| Crystal | Case | Theory | Remark | Result |
|---|---|---|---|---|
| amorphous In-Ga-Zn oxide (In:Ga:Zn = 2:3:1) | Ga atom (with a share of the trapped electrons; neighbours O at 1.88, 1.91 and 1.96 Å; nearest metal In at 2.65 Å; 3.05 Å from the defect) at interstitial H (charge -1; as a hydroxyl; nearest metals Ga at 2.4 Å, Zn at 2.6 Å, In at 2.8 Å, Ga at 3.0 Å and Ga at 3.1 Å) | LAK on r2SCAN geometries | such values missed their lab check; a learned potential made the glass; metals trap two of the electrons, and in HSE06 such forms are almost never as stable as charge +1; includes a lasting rearrangement of the glass; the sign means little, as η is near 1 | nuclear quadrupole coupling constant C_Q of ⁷¹Ga -29.6 MHz; asymmetry η_Q of the quadrupole coupling tensor 0.88 |
| amorphous Ga-Zn oxide (Ga:Zn = 1:1) | Ga atom (bonded to 4 O; 3.27 Å from the defect) at interstitial H (charge -1; as a hydroxyl; nearest metals Zn at 2.5 Å, Zn at 2.6 Å, Zn at 3.0 Å, Ga at 3.0 Å and Zn at 3.2 Å) | LAK on r2SCAN geometries | such values missed their lab check; a learned potential made the glass; metals trap two of the electrons | nuclear quadrupole coupling constant C_Q of ⁷¹Ga 26.6 MHz |
| amorphous Ga-Zn oxide (Ga:Zn = 2:1) | Ga atom (with a share of the trapped electrons; neighbours O at 1.86, 1.99 and 2.04 Å; nearest metal Zn at 2.56 Å; 3.43 Å from the defect) at interstitial H (charge -1; as a hydroxyl; nearest metals Ga at 2.4 Å, Ga at 2.4 Å, Ga at 2.7 Å, Zn at 2.8 Å and Ga at 3.1 Å) | HSE06 on r2SCAN geometries | such values missed their lab check; a learned potential made the glass; metals trap two of the electrons; includes a lasting rearrangement of the glass | nuclear quadrupole coupling constant C_Q of ⁷¹Ga -32.3 MHz; asymmetry η_Q of the quadrupole coupling tensor 0.56 |
| amorphous ternary oxide containing indium and gallium in a mole ratio of 1 to 5 | Ga atom (bonded to 4 O; 3.50 Å from the defect) at an O vacancy holding one H (charge -1; as H on metal; the missing O was bonded to 3 Ga; nearest metals Ga at 1.8 Å, Ga at 1.8 Å, Ga at 2.6 Å, Ga at 3.4 Å and Ga at 3.5 Å) | LAK on r2SCAN geometries | such values missed their lab check; a learned potential made the glass; metals trap two of the electrons, and in HSE06 such forms are almost never as stable as charge +1; includes a lasting rearrangement of the glass | nuclear quadrupole coupling constant C_Q of ⁷¹Ga 18.4 MHz |
| amorphous In-Ga oxide (In:Ga = 1:2) | Ga atom (bonded to 4 O; 3.29 Å from the defect) at an O vacancy (charge 0; the missing O was bonded to 1 In and 2 Ga; nearest metals Ga at 1.5 Å, In at 1.5 Å, Ga at 2.5 Å, Ga at 3.3 Å and In at 3.4 Å) | LAK on r2SCAN geometries | such values missed their lab check; a learned potential made the glass | nuclear quadrupole coupling constant C_Q of ⁷¹Ga 12.4 MHz |
| a-Ga2O3 | Ga atom (bonded to 4 O; 3.33 Å from the defect) at an O vacancy holding one H (charge -1; as H on metal; the missing O was bonded to 3 Ga; nearest metals Ga at 1.6 Å, Ga at 1.9 Å, Ga at 2.1 Å, Ga at 3.2 Å and Ga at 3.4 Å) | HSE06 on r2SCAN geometries | such values missed their lab check; a learned potential made the glass; metals trap two of the electrons | nuclear quadrupole coupling constant C_Q of ⁷¹Ga 34.3 MHz |
| amorphous oxide with a metal composition of In:Ga:Zn = 1:4:1 | Ga atom (bonded to 6 O; 3.34 Å from the defect) at interstitial H (charge -1; as H on metal; nearest metals Ga at 1.6 Å, Ga at 2.1 Å, In at 3.1 Å, Ga at 3.3 Å and Ga at 3.4 Å) | LAK on r2SCAN geometries | such values missed their lab check; a learned potential made the glass; usually not the lowest form at this charge; includes a lasting rearrangement of the glass | nuclear quadrupole coupling constant C_Q of ⁷¹Ga 12.2 MHz |
| amorphous ternary oxide containing indium and gallium in a mole ratio of 1 to 1 | Ga atom (bonded to 4 O; 3.88 Å from the defect) at an O vacancy with one H 3.7 Å away (charge -1; as H on metal; the missing O was bonded to 1 In and 2 Ga; the metals nearest to the vacant site are In at 1.5 Å, In at 2.0 Å, In at 2.4 Å, In at 3.3 Å and Ga at 3.3 Å) | HSE06 on r2SCAN geometries | such values missed their lab check; a learned potential made the glass; it may ionize in a larger cell; metals trap two of the electrons, and in HSE06 such forms are almost never as stable as charge +1 | nuclear quadrupole coupling constant C_Q of ⁷¹Ga 26.6 MHz |
| amorphous ternary oxide containing gallium and zinc in a mole ratio of 5 to 1 | Ga atom (bonded to 5 O at 1.90 to 1.95 Å), defect-free, quenched sample 5 | LAK on r2SCAN geometries | such values missed their lab check; a learned potential made the glass | nuclear quadrupole coupling constant C_Q of ⁷¹Ga 17.9 MHz |
| low-density non-crystalline InGaZnO4 (mass density 5.24 g/cm³) | Ga atom (neighbours O at 1.80, 1.80, 1.81 and 1.97 Å; nearest metal In at 3.00 Å; 2.84 Å from the defect) at an O vacancy (charge +2; the missing O was bonded to 1 In and 2 Ga; nearest metals Ga at 2.0 Å, In at 2.6 Å, Zn at 2.8 Å, Ga at 2.8 Å and Ga at 3.2 Å) | HSE06 on r2SCAN geometries | such values missed their lab check; a learned potential made the glass; includes a lasting rearrangement of the glass | nuclear quadrupole coupling constant C_Q of ⁷¹Ga 32.0 MHz; asymmetry η_Q of the quadrupole coupling tensor 0.18 |
| amorphous ternary oxide containing indium and gallium in a mole ratio of 2 to 1 | Ga atom (bonded to 5 O; 3.58 Å from the defect) at interstitial H (charge -1; as a hydroxyl; nearest metals In at 2.6 Å, In at 2.6 Å, In at 2.8 Å, In at 2.9 Å and In at 3.3 Å) | r²SCAN | such values missed their lab check; a learned potential made the glass; metals trap two of the electrons, and in HSE06 such forms are almost never as stable as charge +1 | nuclear quadrupole coupling constant C_Q of ⁷¹Ga 24.1 MHz; asymmetry η_Q of the quadrupole coupling tensor 0.80 |
| amorphous oxide with a metal composition of In:Ga:Zn = 3:2:1 | Ga atom (with a share of the trapped electrons; neighbours O at 1.84, 1.91 and 1.96 Å; nearest metal Ga at 2.54 Å; 3.81 Å from the defect) at an O vacancy holding one H (charge -1; as H on metal; the missing O was bonded to 2 In and 2 Ga; nearest metals Ga at 1.7 Å, Ga at 1.9 Å, In at 2.9 Å, In at 3.4 Å and In at 3.4 Å) | r²SCAN | such values missed their lab check; a learned potential made the glass; it may ionize in a larger cell; metals trap two of the electrons, and in HSE06 such forms are almost never as stable as charge +1; includes a lasting rearrangement of the glass | nuclear quadrupole coupling constant C_Q of ⁷¹Ga 14.5 MHz; asymmetry η_Q of the quadrupole coupling tensor 0.76 |